First-principles data

Calculations on selenium on the arsenic site (site 1 of 4) in AlAs₂Ga (space group Cm, monoclinic) (25% Se-doped, biaxial ε∥ = -0.8% in (100) (parent hex. {0001})) with PBEsol (remark: doubtful) yield a unit cell dimension a of 15.05 Å.